DFT results

At the DFT-PBEsol level, ordered Cd0.5Hg0.25Zn0.25S (Amm2) shows an average nearest-neighbor distance around Hg (CN = 4) of 2.521 Å.
According to DFT-r2SCAN, PbHg2SeTe2 (Cm) has an average nearest-neighbor distance around Hg (CN = 4) of 2.874 Å.
According to DFT-r2SCAN, ordered Mg0.25Cd0.25Zn0.375Hg0.125Te (Cm) has an average nearest-neighbor distance around Hg (CN = 4) of 2.838 Å and an average nearest-neighbor distance around Zn (CN = 4) of 2.673 Å.
At the PBE+D3(BJ) level, Mg2CdHgI8 (Pm) shows an average nearest-neighbor distance around Hg (CN = 4) of 2.841 Å and an average nearest-neighbor distance around Cd (CN = 4) of 2.811 Å.
According to DFT-PBEsol, Cd2HgS3 (Cmc21) has an average nearest-neighbor distance around Hg (CN = 4) of 2.548 Å.
According to DFT-PBEsol, ordered Mg0.5Hg0.5Se0.25Te0.75 (Pm) has an average nearest-neighbor distance around Hg (CN = 4) of 2.776 Å.